| Compound | Case | Functional | Result |
|---|---|---|---|
| gas-phase TS for protolytic formation of WH2(O)2 from WH(O)2Cl and H2 with release of HCl | S = 0 pathway | ωB97X-D3(BJ) | length of the W-Cl bond being cleaved 2.66 Å; Mayer bond order of the scissile tungsten–chlorine bond 0.47; breaking H–H bond length 1.18 Å; Mayer bond-order index for the dissociating H-H bond 0.24; r_W–H (forming bond) 1.81 Å; forming-bond W-H Mayer BO 0.66 |
| precursor complex in the gas-phase ligand metathesis of WH3(O)Cl with AlH3 giving WH4(O) and AlH2Cl | calculated as a singlet | ωB97X-V | scissile W–Cl bond distance 2.27 Å; W-Cl MBO (bond broken on reaction) 1.16; scissile Al–H bond distance 1.75 Å; Al-H MBO (bond broken on reaction) 0.51; distance between the W and H atoms that become bonded in the reaction 1.97 Å; MBO of the W–H bond that forms in the reaction 0.39 |